OH-terminated α-cristobalite SiO₂(101) with 4.9 single Si-OH groups per nm², band of the bend of OH bonded to Hf and Si (one mode per cell) at the reacting site before the step O-HfCl3* + HCOOH → O-HfCl2(O2CH)* + HCl (earlier: HfCl4 binds at O-H and loses Cl as HCl), cell area 1.6 nm²
functional: PBEsol
remark: such values missed their lab check in r2SCAN+rVV10
harmonic wavenumber: 1152 cm-1

amorphous HfO₂ with 6.7 OH/nm², band of the Mo-O stretch of O bonded to Mo (one mode per cell) at the reacting site after the step O-H* + MoO2Cl2 → O-MoO2Cl* + HCl, cell area 1.2 nm²
functional: PBEsol
remark: such values missed their lab check in r2SCAN+rVV10; one small patch, and a learned potential made the glass; the product may have lower forms
harmonic wavenumber: 1002 cm-1